Relaxed structures from a DFT study of interstitial O near the interface of amorphous SiO2 on amorphous InGaZnO4

They can include metastable forms and reference structures, such as a clean host or a free molecule. Learned potentials proposed many of the starting structures, and made any amorphous part.

A periodic cell (Ga40In40O301Si70Zn40, charge -2), relaxed in HSE06:
491
Lattice="11 11 0 -11 11 0 0 0 26.3236" pbc="T T T"
O -4.12 4.558 0.005
O 4.743 10.341 0.035
O 7.605 9.974 0.133
Si -1.69 10.092 0.079
Si 9.297 10.064 0.065
O -3.376 9.981 0.178
O 9.744 11.545 0.318
O -1.253 11.571 0.361
O -4.287 12.913 0.412
O 6.713 12.904 0.409
O 1.563 7.498 0.524
O 1.561 18.53 0.538
Zn 0.459 5.803 0.587
Zn 8.854 13.143 0.583
Zn -2.159 13.167 0.626
O -6.361 14.78 0.56
O 4.648 14.783 0.563
Zn 0.445 16.838 0.6
O 2.176 2.512 0.718
Ga -4.72 11.174 0.734
Ga 6.274 11.164 0.72
O 2.188 13.521 0.733
O -8.775 10.487 0.823
O 2.104 10.468 0.812
In -5.587 5.813 0.94
In 5.406 5.812 0.947
O -1.442 6.063 0.988
O -1.458 17.072 1.019
O -4.302 7.443 1.102
O 6.687 7.451 1.119
O -0.993 9.072 1.156
O -1.03 20.062 1.168
In -2.338 7.607 1.897
Ga 0.935 8.741 1.922
Zn 3.023 3.885 1.994
Zn 2.998 14.904 2.004
In -2.355 18.61 1.951
Ga 0.943 19.738 1.965
O -1.928 3.225 2.152
O 1.072 4.752 2.187
In -9.04 12.025 2.217
In 1.914 12.032 2.203
O -1.949 14.26 2.185
O 1.068 15.769 2.187
O -4.965 10.785 2.484
O 6.088 10.79 2.479
O 4.354 5.418 2.7
O 4.33 16.425 2.687
O 2.713 8.485 2.833
Zn -6.412 9.418 2.801
Zn 4.662 9.411 2.759
Ga -0.298 3.624 2.856
O -8.315 8.491 2.899
Ga -0.309 14.655 2.862
O -0.054 7.522 3.095
O -10.224 10.317 3.078
O 0.743 10.269 3.147
O -0.063 18.522 3.109
O -5.003 13.858 3.199
O 6.001 13.871 3.176
O 0.471 2.034 3.312
O 3.522 10.962 3.31
O 0.429 13.031 3.259
O -7.482 10.947 3.427
O -7.84 13.53 3.424
O 3.136 13.548 3.456
Zn 7.867 13.51 3.451
Zn -3.118 13.579 3.54
O -2.843 8.556 3.654
O 8.17 8.56 3.723
Zn 3.668 7.007 3.751
Zn -3.575 10.321 3.845
Ga -5.396 15.532 3.84
Ga 5.559 15.529 3.822
Zn 3.667 18.018 3.763
O -3.97 5.617 3.943
Zn 0.793 5.935 3.902
Zn 7.427 10.323 3.932
Zn 0.805 16.954 3.922
In 5.038 12.238 4
O -3.958 16.679 3.982
Ga 2.268 9.873 4.14
In -5.938 12.223 4.075
Ga -8.813 9.907 4.246
O -2.439 11.858 4.23
O 8.584 11.87 4.203
O -5.841 8.208 4.27
O 5.125 8.227 4.267
O -0.675 4.575 4.449
O -0.633 15.597 4.474
In -0.348 0.645 4.645
In -0.348 11.65 4.625
In -1.069 8.211 4.798
In -1.045 19.207 4.843
O 2.414 6.18 4.934
Zn -4.152 7.405 4.87
O 2.43 17.166 4.94
Zn 6.828 7.433 4.956
O 6.09 10.908 5.23
Ga -8.421 13.229 5.165
Ga 2.59 13.227 5.205
O -4.795 10.872 5.288
In -2.61 4.936 5.429
O -9.235 11.591 5.435
O 1.761 11.58 5.378
O -3.584 14.197 5.499
O -6.207 15.599 5.479
O 4.785 15.612 5.487
In -2.574 16.002 5.461
O 7.291 14.147 5.582
O -0.104 20.809 5.617
O -8.257 9.031 5.74
O 2.586 9.046 5.706
O -0.708 9.944 5.756
O -2.414 6.956 5.854
O -6.774 12.834 5.945
O 4.304 12.941 5.926
O -2.357 18.004 5.947
Zn -5.969 9.318 5.983
Zn 5.069 9.34 5.986
O 1.845 3.619 6.115
O 0.16 7.08 6.097
O 0.225 18.041 6.142
Zn -0.092 3.719 6.248
O -0.814 12.933 6.238
O 1.893 14.609 6.215
O -0.85 1.916 6.273
Ga 3.147 4.991 6.303
In -3.02 12.293 6.339
Zn -0.079 14.741 6.274
Ga 3.161 16.011 6.288
In 7.978 12.29 6.379
Ga 1.874 7.544 6.495
Ga 1.917 18.586 6.543
O 8.408 10.325 6.762
Ga 5.633 14.47 6.751
Ga -5.371 14.609 6.846
O 6.279 8.022 6.925
O -4.767 7.97 6.986
O -1.495 4.77 7.266
In 2.031 10.521 7.251
In -8.858 10.557 7.303
O -1.45 15.817 7.308
O 2.88 6.383 7.459
Ga -1.031 6.657 7.491
O -4.783 12.946 7.527
O 2.983 17.392 7.463
Zn -0.792 20.921 7.467
O -6.717 10.189 7.587
O 4.226 10.18 7.555
O 6.194 12.766 7.644
Ga -0.968 17.704 7.559
O -4.365 4.836 7.68
Ga 7.619 8.967 7.743
Zn -1.022 9.934 7.68
Ga -6.349 11.999 7.731
Ga 4.541 11.99 7.693
O -4.259 15.904 7.657
O 3.96 3.962 7.811
O -2.993 10.686 7.769
O 4.036 14.915 7.938
Ga -3.519 8.897 7.952
O 2.771 12.316 8.142
O -1.807 8.207 8.222
O 1.587 8.671 8.183
Zn -0.462 12.75 8.248
O 1.634 19.672 8.205
Zn -0.506 1.754 8.286
O -1.649 19.325 8.257
Zn -5.287 6.586 8.389
O 0.352 11.034 8.403
O -10.578 11.072 8.405
O -8.103 12.311 8.421
O -2.35 13.171 8.371
O 8.558 13.081 8.455
Ga 2.473 14.057 8.548
Ga 2.548 3.116 8.6
Ga -3.075 3.863 8.647
Zn 5.997 6.61 8.589
Ga -2.94 14.947 8.58
O 0.698 3.318 8.789
O 0.257 6.25 8.816
O 0.655 14.333 8.766
O 0.339 17.251 8.871
O 6.975 10.021 9.186
Ga -3.849 12.223 9.341
In 2.234 7.046 9.383
In 2.311 17.982 9.423
O -6.621 7.626 9.498
O 4.469 7.61 9.491
Ga 6.884 12.134 9.515
Ga -0.244 4.71 9.632
In 4.804 9.596 9.642
O -5.667 11.619 9.581
O -4.124 8.969 9.694
O 4.992 11.708 9.749
Ga -0.202 15.716 9.691
In -6.183 9.598 9.769
O -3.607 18.368 9.784
O -2.101 4.863 9.887
O -4.124 14.061 9.866
O 6.652 14.131 9.91
Zn 4.917 15.036 9.878
O -2.035 15.822 9.942
Zn 0.885 20.585 9.942
Zn 0.996 9.678 9.989
O 3.201 13.996 10.314
O -4.772 5.991 10.411
O -7.716 14.094 10.387
Zn -5.833 14.702 10.529
In 8.437 9.018 10.604
O -5.097 16.506 10.634
O 3.458 16.564 10.584
O 3.091 5.81 10.742
O -8.077 10.105 10.72
O 2.9 10.094 10.713
O 10.19 10.217 10.655
O -0.653 10.31 10.773
In -2.535 9.468 10.924
In -8.018 12.11 10.888
O -3.129 11.624 10.982
Ga -3.183 16.95 11.007
O 1.331 8.06 11.149
O 7.768 11.77 11.102
In 3.227 12.078 11.059
O 1.42 19.013 11.131
Ga -3.092 5.839 11.172
O -1.222 2.545 11.321
O 0.437 4.963 11.324
Ga 4.626 6.65 11.299
Ga -6.241 6.698 11.323
O 0.589 15.962 11.342
O -1.109 13.527 11.384
Ga -0.599 0.819 11.609
Zn 2.291 4.316 11.563
O -2.072 7.293 11.63
Zn 2.407 15.253 11.556
In -3.124 13.765 11.734
O -1.87 18.153 11.723
Ga -0.399 11.864 11.765
In 7.736 13.758 11.777
O 1.156 1.453 11.856
O 1.323 12.509 11.979
O -6.258 8.441 12.07
O 4.693 8.374 12.087
O -5.26 13.564 12.178
In 0.158 6.87 12.368
O 5.69 13.529 12.389
In 0.181 17.861 12.387
O 7.47 9.267 12.478
O -3.355 15.724 12.509
Zn -0.448 3.785 12.604
O -3.426 4.695 12.579
Zn -0.363 14.825 12.635
In -8.311 8.917 12.724
In 2.677 8.861 12.742
O -3.463 9.411 12.799
O -7.424 12.264 12.934
Zn 7.876 11.151 13.034
O 4.463 5.618 13.108
O 3.642 12.098 13.131
O 4.563 16.669 13.092
O 9.896 10.987 13.24
O -1.072 11.019 13.323
Zn -3.134 11.276 13.288
Si -5.893 12.614 13.384
O 2.208 17.848 13.419
O 2.314 4.127 13.49
O 2.117 6.828 13.465
Ga 5.769 9.138 13.459
Ga -5.248 9.206 13.51
O -5.128 11.175 13.473
O 2.457 15.139 13.49
Zn -2.463 18.922 13.486
O -0.793 5.471 13.64
Zn -2.518 7.863 13.577
O 5.966 11.062 13.559
Si 5.173 12.492 13.566
O -0.639 8.367 13.658
O -9.635 10.19 13.735
O -0.684 16.449 13.701
O -0.566 19.382 13.692
O 1.353 10.096 13.772
In -4.966 15.322 13.831
In 1.796 1.913 13.899
Si 3.027 5.553 13.928
O 8.195 13.035 13.877
O -2.761 13.1 13.882
In 5.959 15.175 13.918
Si 3.12 16.593 13.916
In 1.902 12.979 13.992
O -0.192 2.616 14.124
Si -0.199 9.86 14.099
O -0.133 13.628 14.148
Si -0.189 20.905 14.066
O -4.367 7.786 14.47
O 6.782 7.891 14.497
O 4.104 9.199 14.504
O -6.925 9.251 14.489
O -5.787 13.6 14.628
O 5.218 13.451 14.838
Si -1.624 2.475 14.891
Si -1.559 13.499 14.914
Si -1.283 5.382 15.17
Si -1.229 16.394 15.21
O -1.993 3.966 15.449
O -2.363 6.596 15.412
O -4.685 5.304 15.528
O 3.344 5.613 15.512
O -1.939 14.971 15.495
O -4.665 16.398 15.484
O 3.405 16.621 15.51
O -2.296 17.602 15.466
Si -4.007 6.714 15.643
O -0.673 21.076 15.615
O -0.701 9.999 15.65
Si -3.931 17.775 15.656
O -8.84 12.92 15.859
O 2.126 12.97 15.963
O -0.014 5.571 16.142
Si -6.934 9.688 16.062
Si 4.086 9.678 16.059
O -1.398 1.533 16.181
O -5.635 10.629 16.238
O -1.368 12.501 16.164
O 0.04 16.578 16.176
O 5.37 10.631 16.267
O -8.26 10.455 16.547
O 2.762 10.475 16.517
O -3.135 10.694 16.579
O 7.878 10.677 16.602
Si -1.54 10.966 16.625
Si 9.46 10.989 16.617
Si 3.569 5.101 17.021
O -6.717 8.441 17.049
Si 3.596 16.101 17.03
O -4.312 7.338 17.102
O 6.703 7.363 17.116
O 4.284 8.449 17.078
Si -8.523 11.976 17.087
Si 2.494 11.965 17.13
O -6.606 14.734 17.052
O 4.412 14.732 17.083
Si -4.524 11.186 17.25
Si 6.492 11.169 17.272
O -4.693 12.79 17.387
O 6.332 12.772 17.446
Si 0.549 5.442 17.631
O 2.077 4.916 17.661
O 2.11 15.921 17.672
Si 0.586 16.452 17.665
Si -5.724 7.481 17.877
Si 5.28 7.473 17.879
Si -6.049 13.517 17.921
Si 4.97 13.508 17.947
O 4.437 6.103 17.962
O -7.216 12.405 17.964
O 3.799 12.4 18.004
O 4.441 17.112 17.979
O -1.031 10.727 18.133
O 9.996 10.726 18.116
O 1.301 11.909 18.219
O -9.723 11.994 18.169
O 0.504 6.936 18.268
O 0.539 17.948 18.293
O -0.417 4.476 18.504
O -0.386 15.491 18.536
O -4.66 10.565 18.741
O 6.364 10.529 18.757
Si -0.047 0.678 18.998
Si -0.053 11.66 19.018
O -0.921 2.004 19.308
O -5.297 8.085 19.329
O 5.702 8.052 19.346
O -0.895 13.013 19.294
O -5.686 14.059 19.412
O 5.325 14.07 19.435
O 2.535 8.062 19.584
O 2.555 19.077 19.618
Si 1.093 7.333 19.702
Si 1.115 18.342 19.731
Si -0.663 3.513 19.772
Si -0.65 14.514 19.788
Si -5.201 9.609 19.905
Si 5.8 9.58 19.913
O 4.27 9.913 20.342
O -6.724 9.936 20.364
O -10.656 10.975 20.391
O 0.289 10.969 20.428
O 3.109 3.996 20.479
O 0.107 8.345 20.486
O 3.099 14.978 20.491
O 0.121 19.351 20.507
O 1.293 5.988 20.56
O 1.311 16.993 20.582
O 0.646 3.474 20.71
O -1.902 4.047 20.689
O 0.64 14.478 20.749
Si -6.309 14.811 20.675
Si 4.683 14.82 20.687
O -1.904 15.029 20.694
O 5.278 5.311 20.869
Si -7.715 8.782 20.884
Si 3.276 8.757 20.85
O 5.242 16.331 20.875
Si 1.749 4.554 21.11
Si 1.752 15.554 21.134
O -4.325 9.788 21.241
Si 0.573 9.666 21.313
O 6.653 9.768 21.265
Si 0.579 20.688 21.313
O -6.977 7.621 21.748
O 4.007 7.589 21.712
O 2.13 9.486 21.721
O -8.869 9.506 21.75
O -6.036 13.963 22.021
O 4.962 13.986 22.039
Si -6.001 6.38 22.075
Si 5 6.367 22.058
Si -2.191 3.934 22.274
Si -2.196 14.93 22.28
O -4.538 6.938 22.413
O 6.447 6.95 22.423
O 7.538 13.989 22.547
O -3.466 13.986 22.554
O 1.89 4.737 22.702
O -0.207 9.795 22.698
O 1.9 15.747 22.724
O -0.241 20.841 22.672
O -2.122 8.018 22.826
Si -4.268 10.343 22.776
Si 6.699 10.34 22.793
O -2.128 19.017 22.809
O -4.949 11.803 22.92
O 6.039 11.812 22.914
O -0.853 3.416 23.01
O -2.481 5.391 22.967
Si -4.903 13.402 23.016
Si 6.101 13.41 23.017
O -0.863 14.423 23.033
O -2.492 16.392 22.951
O -2.685 10.587 23.066
O 8.279 10.571 23.105
Si -3.16 6.853 23.203
Si -3.164 17.852 23.194
O 4.359 5.535 23.316
O 4.364 16.555 23.342
Si 9.393 9.45 23.389
Si -1.596 9.453 23.393
O -4.892 9.313 23.823
O 6.042 9.334 23.845
Si 2.907 5.067 23.897
Si 2.915 16.074 23.921
O -5.233 13.889 24.526
O 5.779 13.894 24.529
Si -0.438 3.46 24.578
Si -0.449 14.478 24.601
O 2.381 6.362 24.73
O 0.728 2.376 24.832
O 2.955 3.707 24.783
O -3.419 6.891 24.808
O 2.964 14.705 24.794
O 2.382 17.36 24.765
O -3.417 17.895 24.803
O 0.723 13.399 24.857
O -1.339 9.405 24.976
O -1.329 20.367 24.968
O -8.153 9.104 25.077
O 2.832 9.098 25.089
O -8.016 11.943 25.082
O 2.957 11.935 25.111
O -0.108 4.952 25.162
O -0.124 15.976 25.175
O -1.868 3.202 25.331
Si 2.241 2.378 25.429
Si 2.239 13.385 25.442
O -1.872 14.216 25.363
In 6.203 8.438 25.638
In -4.795 8.459 25.643
In -2.299 5.279 25.663
Si 2.763 7.59 25.72
In -2.307 16.295 25.688
Si 2.766 18.607 25.735
Si -7.803 10.509 25.866
Si 3.147 10.497 25.897
Si -5.059 14.226 26.099
Si 5.949 14.225 26.102
O -6.685 7.309 26.22
O 4.316 7.291 26.199
O -6.192 10.342 26.275
O -4.136 15.566 26.32
